Computed values

crystal; symmetry; system; theory; result
orthorhombic zirconium tin oxide (Zr3Sn5O16); Cmmm, No. 65; temperature: 300; Boltzmann equation in r2SCAN; "orientation-averaged phonon thermal conductivity at 300 K from r²SCAN Boltzmann transport calculations 25.53 W/(m·K); smallest principal value of the lattice thermal conductivity tensor at 300 K calculated with the r²SCAN functional 19.6 W/(m·K); ratio of maximum to minimum directional lattice thermal conductivity at 300 K from the Boltzmann transport equation with the r2SCAN functional 1.86; r2SCAN BTE mode-averaged phonon linewidth normalized by frequency at 300 K 1.16 %"
tetragonal Al3 Ga2 La2 O12 Y1; I41/acd, No. 142; temperature: 300; Boltzmann equation in r2SCAN; "orientation-averaged phonon thermal conductivity at 300 K from r²SCAN Boltzmann transport calculations 6.91 W/(m·K); smallest principal value of the lattice thermal conductivity tensor at 300 K calculated with the r²SCAN functional 6.60 W/(m·K); ratio of maximum to minimum directional lattice thermal conductivity at 300 K from the Boltzmann transport equation with the r2SCAN functional 1.14; r2SCAN BTE mode-averaged phonon linewidth normalized by frequency at 300 K 1.59 %; relative coherence contribution to the lattice thermal conductivity at 300 K (BTE, r2SCAN) 10.82 %"